{"compound": "strontium indium germanide Sr2InGe", "space_group": "P21/m, no. 11", "system": "(10-1) face", "method": "r²SCAN+rVV10", "WF [eV]": 2.57}
{"compound": "zinc aluminum silicide ZnAl2Si", "space_group": "P4/mmm, no. 123", "system": "(101) face", "method": "r²SCAN+rVV10", "WF [eV]": 4.43}
{"compound": "Sr6Sb3O", "space_group": "Cmc21, no. 36", "system": "(110) face", "method": "r²SCAN+rVV10", "WF [eV]": 2.66}
{"compound": "calcium copper germanide CaCu6Ge2", "space_group": "P4/mmm, no. 123", "system": "(102) face", "method": "DFT-r2SCAN", "WF [eV]": 4.19}
{"compound": "Pr2Rh2Cu intermetallic", "space_group": "Cmce, no. 64", "system": "(010) face", "method": "DFT-PBEsol", "WF [eV]": 2.84}
{"compound": "Fe5Co2 intermetallic", "space_group": "R-3m, no. 166", "system": "(10-10) face", "method": "r²SCAN+rVV10", "WF [eV]": 4.22}
{"compound": "NaBC", "space_group": "P63/mmc, no. 194", "system": "(0001) face", "method": "DFT-r2SCAN", "WF [eV]": 2.98}
{"compound": "ThCr2Si2-type Co2LaP2", "system": "(103) face", "method": "DFT-r2SCAN", "WF [eV]": 3.68}
{"compound": "Nb8Fe intermetallic", "space_group": "Fmmm, no. 69", "system": "(101) face, no spin", "method": "DFT-r2SCAN", "WF [eV]": 3.88}
{"compound": "LiY6Ni2 intermetallic", "space_group": "Immm, no. 71", "system": "(110) face", "method": "DFT-r2SCAN", "WF [eV]": 3.05}
{"compound": "LiSrCu", "space_group": "Pnma", "system": "(101) surface", "method": "DFT-r2SCAN", "WF [eV]": 2.63}
{"compound": "Ba2CuSn3 intermetallic", "space_group": "Fmmm, no. 69", "system": "(012) face", "method": "r²SCAN+rVV10", "WF [eV]": 3.40}
{"compound": "thallium tin telluride TlSn3Te4", "space_group": "Cmmm, no. 65", "system": "(110) face", "method": "r²SCAN+rVV10", "WF [eV]": 4.22}
{"compound": "tungsten boride W3B2", "space_group": "P4/mbm, no. 127", "system": "(201) face", "method": "DFT-r2SCAN", "WF [eV]": 4.82}
{"compound": "zirconium nitride Zr4N", "space_group": "Cmce, no. 64", "system": "(221) face", "method": "DFT-r2SCAN", "WF [eV]": 3.72}
{"compound": "Nb4CrSi3", "space_group": "I4/mcm", "system": "(310) surface", "method": "DFT-r2SCAN", "WF [eV]": 4.33}
{"compound": "NdFeGe2", "space_group": "P21/m", "system": "(001) surface, no spin", "method": "DFT (LDA)", "WF [eV]": 4.53}
{"compound": "TmScIn intermetallic", "space_group": "P63/mmc, no. 194", "system": "(11-24) face", "method": "DFT-r2SCAN", "WF [eV]": 3.67}
{"compound": "rhodium zirconium silicide Rh2ZrSi", "space_group": "Pnma, no. 62", "system": "(011) face", "method": "DFT-r2SCAN", "WF [eV]": 3.40}
{"compound": "praseodymium rhodium boride PrRh3B", "space_group": "Pm-3m, no. 221", "system": "(110) face", "method": "DFT-r2SCAN", "WF [eV]": 3.73}
{"compound": "Sc6MgNi2 intermetallic", "space_group": "Immm, no. 71", "system": "(110) face, no spin", "method": "DFT-r2SCAN", "WF [eV]": 3.40}
{"compound": "rubidium nickel arsenide RbNi4As3", "space_group": "P4/mmm, no. 123", "system": "(102) face, no spin", "method": "DFT-PBEsol", "WF [eV]": 3.98}
{"compound": "Pt6Si5", "space_group": "P21/m", "system": "(115) surface", "method": "DFT-r2SCAN", "WF [eV]": 5.02}
{"compound": "Tm2CdPb3", "space_group": "Cmmm", "system": "(010) surface", "method": "DFT-r2SCAN", "WF [eV]": 3.59}
{"compound": "ZnIn5O8", "space_group": "F-43m", "system": "(100) surface", "method": "DFT-r2SCAN", "WF [eV]": 3.75}
{"compound": "TlHfTe2", "space_group": "P-3m1", "system": "(10-13) surface", "method": "r²SCAN+rVV10", "WF [eV]": 3.70}
{"compound": "HoIn3 intermetallic", "space_group": "Pm-3m, no. 221", "system": "(111) face", "method": "DFT-r2SCAN", "WF [eV]": 4.03}
{"compound": "CsCl-type PdMg", "space_group": "Pm-3m, no. 221", "system": "(110) face", "method": "DFT-r2SCAN", "WF [eV]": 4.12}
{"compound": "SrRhCd intermetallic", "space_group": "P21/c, no. 14", "system": "(100) face", "method": "DFT-r2SCAN", "WF [eV]": 3.79}
{"compound": "CaAuIn2 intermetallic", "space_group": "Cmcm, no. 63", "system": "(130) face", "method": "DFT-r2SCAN", "WF [eV]": 3.65}
{"compound": "mu-phase Ni7Ta6", "system": "(10-14) face", "method": "r²SCAN+rVV10", "WF [eV]": 4.21}
{"compound": "BaPb2Bi2", "space_group": "I4/mmm", "system": "(110) surface", "method": "r²SCAN+rVV10", "WF [eV]": 3.49}